Formula; Symmetry; System; Method; Remark; Result
Ag3Al; Imm2; -; SOGGA; -; "density of states within about 0.2 eV of the Fermi energy 0.270 states/eV per atom; average electron speed at the Fermi level 10.29 10⁵ m/s"
In5N3Sb2; R-3m; on the lattice of In5N3As2; LDA; -; density of states within about 0.2 eV of the Fermi energy 0.277 states/eV per atom
CrB-type NbB; -; +1.5% shear strain between [001] and [010]; optB86b-vdW; -; "density of states within about 0.2 eV of the Fermi energy 0.239 states/eV per atom; average electron speed at the Fermi level 5.929 10⁵ m/s; strain energy Es 1.546 meV/atom; tangential stress 2.885 GPa"
IrHf₂; I4/mcm, tetragonal; -; LDA; -; density of states within about 0.2 eV of the Fermi energy 0.922 states/eV per atom
Sn₂AuSb; R3m, rhombohedral; -; r²SCAN+SOC; -; "density of states within about 0.2 eV of the Fermi energy 0.497 states/eV per atom; average electron speed at the Fermi level 8.416 10⁵ m/s"
AgPdScY; Amm2, orthorhombic; -; rMS-RPBEl; -; "density of states within about 0.2 eV of the Fermi energy 0.652 states/eV per atom; average electron speed at the Fermi level 3.970 10⁵ m/s"
FeCrW₂; Fm-3m, cubic; -; WC; doubtful: the run may have ended in a false, metastable or unconverged electronic or spin state; density of states within about 0.2 eV of the Fermi energy 1.539 states/eV per atom
FeCr₃Mo₂; R-3m, rhombohedral; -1.5% uniaxial strain along [11-20]; OFR2; -; "density of states within about 0.2 eV of the Fermi energy 1.377 states/eV per atom; strain energy Es 2.316 meV/atom; uniaxial stress (tension positive) -4.182 GPa"
MoZrS₃Te; P3m1, trigonal; -; r²SCAN+rVV10+SOC; -; density of states within about 0.2 eV of the Fermi energy 0.451 states/eV per atom
NiAu2CuSn2; Immm; at 16 GPa; rev-vdW-DF2; -; density of states within about 0.2 eV of the Fermi energy 0.371 states/eV per atom
AlBa; Cmcm, orthorhombic; -; MS1; doubtful: it relaxed to a cell whose proportions differ from the given one's by over 8%; "density of states within about 0.2 eV of the Fermi energy 1.068 states/eV per atom; average electron speed at the Fermi level 2.335 10⁵ m/s"
Pt₂OsV; P4/mmm, tetragonal; -; r²SCAN; -; "density of states within about 0.2 eV of the Fermi energy 0.671 states/eV per atom; average electron speed at the Fermi level 4.778 10⁵ m/s; near-EF spin polarization 33.37 %; maximum atom-resolved spin moment 1.068 Bohr magnetons"
Cu₄Mo; R-3m, rhombohedral; on the lattice of MoPd4; WC; -; density of states within about 0.2 eV of the Fermi energy 0.585 states/eV per atom
PdFe₄Zr; F-43m, cubic; -; GGA-PBEsol; -; "density of states within about 0.2 eV of the Fermi energy 0.973 states/eV per atom; near-EF spin polarization -20.97 %; maximum atom-resolved spin moment 2.025 Bohr magnetons"
ZrHfSi₂; Amm2, orthorhombic; on the lattice of HfZrGa2; GGA-PBEsol; -; "density of states within about 0.2 eV of the Fermi energy 0.282 states/eV per atom; average electron speed at the Fermi level 4.431 10⁵ m/s; ħω_p (directional average) 3.296 eV; orientation-averaged ρλ product 26.44 10⁻¹⁶ Ω m²"
GaSrN; P4/nmm, tetragonal; -; HSE12s; -; density of states within about 0.2 eV of the Fermi energy 0.151 states/eV per atom
ZrSi₂; Cmcm, orthorhombic; at 3 GPa; GGA-PBEsol; -; density of states within about 0.2 eV of the Fermi energy 0.215 states/eV per atom
ZnSc2Au; Fm-3m; -; r²SCAN-L; -; "density of states within about 0.2 eV of the Fermi energy 0.675 states/eV per atom; average electron speed at the Fermi level 4.261 10⁵ m/s"
AlCuCo₂; Fm-3m, cubic; on the lattice of Rh2CuAl; r²SCAN; -; "density of states within about 0.2 eV of the Fermi energy 1.095 states/eV per atom; average electron speed at the Fermi level 2.689 10⁵ m/s; near-EF spin polarization -66.50 %; maximum atom-resolved spin moment 1.449 Bohr magnetons"
GeRu2O6; P-31m; -; HSE06; -; "density of states within about 0.2 eV of the Fermi energy 0.196 states/eV per atom; near-EF spin polarization -100 %; maximum atom-resolved spin moment 1.319 Bohr magnetons"
Pt4AgTiCu4; Pmmm; -4.5% biaxial strain in the (100) plane, other dimensions held; r²SCAN; -; "density of states within about 0.2 eV of the Fermi energy 0.423 states/eV per atom; strain energy Es 87.44 meV/atom; average in-plane stress (σxx + σyy)/2 (tensile > 0) -25.27 GPa"
AuMoV₂; P4/mmm, tetragonal; -; TPSS; -; "density of states within about 0.2 eV of the Fermi energy 1.135 states/eV per atom; average electron speed at the Fermi level 2.619 10⁵ m/s"
InCu₂Ba; R-3m, rhombohedral; -; optB88-vdW; -; "density of states within about 0.2 eV of the Fermi energy 0.605 states/eV per atom; average electron speed at the Fermi level 5.015 10⁵ m/s"
ZnLu₂C; P6₃/mmc, hexagonal; -; r²SCAN; -; density of states within about 0.2 eV of the Fermi energy 0.926 states/eV per atom
SnPd₅; R32, rhombohedral; -; mBEEF; -; density of states within about 0.2 eV of the Fermi energy 0.615 states/eV per atom
Pt₃S₂Se₂Te₂; P3m1, trigonal; -; BEEF-vdW; -; density of states within about 0.2 eV of the Fermi energy 0.353 states/eV per atom
Co₄CaSrGe₄; Cmmm, orthorhombic; -; HSE06; -; density of states within about 0.2 eV of the Fermi energy 0.218 states/eV per atom
Pt6AuMn; Fm-3m; -; HSE06; "not the ground state; doubtful"; density of states within about 0.2 eV of the Fermi energy 0.516 states/eV per atom
Ga₅PdSc₃; P-62m, hexagonal; -; HISS+SOC; -; density of states within about 0.2 eV of the Fermi energy 0.181 states/eV per atom
Ir₂SrGe₂; I4/mmm, tetragonal; -; HSE06; -; density of states within about 0.2 eV of the Fermi energy 0.201 states/eV per atom
Sn2Si3C3; Pm; on the lattice of Ge2Si3C3; r²SCAN; -; density of states within about 0.2 eV of the Fermi energy 0.192 states/eV per atom
V₂WB₆; P6/mmm, hexagonal; -; MS2; -; density of states within about 0.2 eV of the Fermi energy 0.406 states/eV per atom